Simulation summary

Vacancy-mediated Li diffusion on the Zn sublattice in ZnS (zinc-blende, q=-3) was studied in DFT-r2SCAN (remark: The guest and the vacancy have formal charges of one sign, so they may repel, and be kept together only by the definition; this method missed its lab check), where its 3D migration barrier equals 1.20 eV.
Within DFT-r2SCAN, a substitutionally disordered alloy of CaZr0.5Rh0.5O3 (Pnma) is found to have a ΔH_mix of 19.8 meV atom⁻¹, a regular-solution coefficient of the mixing energy of 0.396 eV per shared site, a total spin moment per atom of 0.10 μ_B/atom, a density of 5.09 g/cm3 and a relative volume deviation from Vegard's law of 0.2 %.